First-principles data

| formula | symmetry | case | theory | remark | result |
|---|---|---|---|---|---|
| Zr2Y2O4NI3 | P21/m | - | r²SCAN+rVV10 | - | magnetic moment 0.00 μB per atom |
| Th2WSiN6 | R-3 | - | r2SCAN | - | volume 11.5 Å³ per atom |
| Mn2CN2S2 | C2/m | - | r²SCAN+rVV10 | - | density 3.38 g/cm³; energy above competing phases 177 meV/atom; cohesive energy 4.81 eV/atom |
| NaCaNi2Ti8N12 | Pmma | (100) surface | r2SCAN | - | work function 2.91 eV |
| Co3B2 | Pnnm | - | PBEsol | - | volume 8.2 Å³ per atom |
| Th3SbAs3 | P213 | - | r²SCAN+rVV10 | - | volume 26.2 Å³ per atom |
| PbBiFeMoO6F | Cc | (20-1) surface | r²SCAN+rVV10 | - | surface energy 0.37 J/m² |
| Zn3FeO4 | P-4m2 | - | r²SCAN+U | - | volume 12.0 Å³ per atom |
| PbZr2O2 | I4/mmm | (102) surface | r2SCAN | - | work function 3.55 eV |
| IrCaO3F | Pca21 | - | r2SCAN | - | density 6.74 g/cm³; energy above competing phases 34 meV/atom; cohesive energy 5.19 eV/atom |
| Yb2La2Te5 | Pnma | - | r²SCAN+rVV10 | - | formation energy -1.84 eV per atom |
| WCrF7 | C2221 | - | r²SCAN+U+rVV10 | - | magnetic moment 0.00 μB per atom |
| Al5Mo(11-20) surface | P6322 | - | r2SCAN | - | work function 4.23 eV |
| V3CaO7 | Pnma | - | r²SCAN+U | the magnetic order is undecided | magnetic moment 0.00 μB per atom |
| FeNa2O3 | Cc | - | r²SCAN+U | - | shear modulus 43 GPa; Young's modulus 106 GPa |
| Cu2Ti4Ba | P63/mmc | - | r2SCAN | - | magnetic moment 0.00 μB per atom |